Calculated properties

Compound	Symmetry	Case	Theory	Result
AlFeLa2O6	P4/mmm, no. 123	under 20 GPa	vdW-DF-cx	DOS near E_F (about ±0.2 eV) 0.261 states/eV per atom; degree of spin polarisation around E_F -62.68 %
ordered Nb0.5Ta0.5W	Cmm2, no. 35	-	PBE	DOS near E_F (about ±0.2 eV) 0.692 states/eV per atom; average Fermi velocity 5.613 10⁵ m/s